Computed values

trigonal Zr3S2Se2Te2 [P3m1, No. 156], P3m1 order with 16% unlike pairs / mBEEF / DOS near EF (about ±0.4 eV) 0.458 states/eV per atom